Within r2SCAN+rVV10, ZrSi6C7 (space group R3m) is found to have an orientationally averaged effective hole mass (harmonic average) of 0.904 m_e.
Al2AsSb (space group P3m1) (uniaxially strained by +2% along [0001]) was studied in DFT-r2SCAN, where its orientationally averaged effective hole mass (harmonic average) equals 0.241 m_e.